Simulation summary

DFT (r2SCAN) run on AgNbO₃ (silver metaniobate) (#148) finished: bulk modulus = 108 GPa
DFT (r2SCAN) run on CsZn₂SiAs₃ (#131) finished: bulk modulus = 52 GPa
DFT (r2SCAN) run on RbSnBi (P63mc) finished: bulk modulus = 21 GPa
DFT (r2SCAN) run on Ca₃InO₂ (#194) finished: bulk modulus = 73 GPa
r2SCAN+rVV10 run on Sc₃SbTe₂ (#63) finished: bulk modulus = 70 GPa
r2SCAN+rVV10 run on AgBiSnSe₃ (#156) finished: bulk modulus = 56 GPa
MS2 run on MgMn₄Be₁₀As₁₀ (#12) finished: bulk modulus = 87 GPa
DFT (r2SCAN) run on TlMoF₄ (#14) finished: bulk modulus = 36 GPa
r2SCAN+D4 run on AlBr (aluminum(I) bromide) (#63) finished: bulk modulus = 15 GPa
DFT (r2SCAN) run on HfSnO4 (P2/c) finished: bulk modulus = 199 GPa
DFT (r2SCAN) run on MgSnO₂F₂ (#51) finished: bulk modulus = 147 GPa
DFT (r2SCAN) run on CdAl2O4 (R-3) finished: bulk modulus = 125 GPa
DFT (r2SCAN) run on TlBaLaSc2Se2S4 (Cc) finished: bulk modulus = 48 GPa
r2SCAN+rVV10 run on Mg2SeS (R-3m) finished: bulk modulus = 74 GPa
DFT (r2SCAN) run on Hf₃Ge₂ (#127) finished: bulk modulus = 143 GPa
DFT (r2SCAN) run on Mg6Cr2S9 (P-31m) finished: bulk modulus = 76 GPa